Calculated properties

NpCuSbO (space group P4/nmm); MACE-MPA-0 (machine-learned potential); K_0: 83 GPa
tetragonal Co5WSi4 (space group #123); PET-OMat-S (machine-learned potential); K_0: 217 GPa
rhombohedral Be2Zn5S7 (space group #160); r2SCAN; K_0: 82 GPa
tetragonal CaCdO2 (space group #123); PBEsol; K_0: 128 GPa
monoclinic Zr8Co6PdPt (space group #10); SevenNet-l3i5 (machine-learned potential) (remark: doubtful: it relaxed to a cell whose proportions differ from the given one's by over 8%); K_0: 147 GPa
tetragonal La2Y2In2O (space group #139); PBEsol; K_0: 65 GPa
Ru3NiCo3 (space group R3m); PET-OMat-S (machine-learned potential); K_0: 209 GPa
Sc2Ag2Cu2MgIn (space group P-4m2); r2SCAN; K_0: 92 GPa
orthorhombic HfNi3 (space group #59); r2SCAN; K_0: 194 GPa
trigonal Na2ThSb2 (space group #164); r2SCAN; K_0: 38 GPa
tetragonal TiRh4Zn2Ge (space group #107); PBEsol; K_0: 215 GPa
YScTl2S4 (space group P2/m); PET-OMAD-S (machine-learned potential); K_0: 53 GPa
rhombohedral Nb8CuNi3Ag12 (space group #166); PET-OMat-S (machine-learned potential); K_0: 122 GPa
trigonal In4NP2As (space group #156); GFN1-xTB (tight binding); K_0: 60 GPa
tetragonal CsRbOsCl4Br2 (space group #119); PBEsol; K_0: 12 GPa
monoclinic FePdNi4 (space group #12); EAM (force field); K_0: 152 GPa
Cd4HgTe2Se3 (space group Cm); Stillinger-Weber (force field); K_0: 48 GPa
tetragonal Nb3Pt4 (space group #139); PET-OMAD-S (machine-learned potential); K_0: 225 GPa
ZrPd5Zn (space group P4/mmm); SG4; K_0: 161 GPa
trigonal Ir3CuAl6 (space group #156); MACE-MPA-0 (machine-learned potential); K_0: 156 GPa
rhombohedral CsIn4I5 (space group #166); PET-OMat-S (machine-learned potential); K_0: 12 GPa
trigonal In2Ga2PSb3 (space group #156); PBEsol; K_0: 49 GPa
orthorhombic Ti5Si (space group #65); r2SCAN; K_0: 128 GPa
tetragonal Au4CuSn4 (space group #121); PBEsol; K_0: 90 GPa
rhombohedral PbLaBiZrO6 (space group #146); SevenNet-0 (machine-learned potential); K_0: 64 GPa
Au7Co (space group Fm-3m), on the lattice of Ir7Co; r2SCAN; K_0: 416 GPa
hexagonal TiPdSi (space group #186); HSEsol; K_0: 175 GPa
rhombohedral RaSnCl6 (space group #148); PBEsol; K_0: 22 GPa
triclinic Ta6S (space group #2); PBEsol; K_0: 212 GPa
rhombohedral KZrS2 (space group #166); LDA; K_0: 68 GPa
orthorhombic La4Ag5Au (space group #38); PET-MAD-S 1.6 (machine-learned potential); K_0: 54 GPa
Y2CI2 (space group P-3m1); BEEF-vdW; K_0: 28 GPa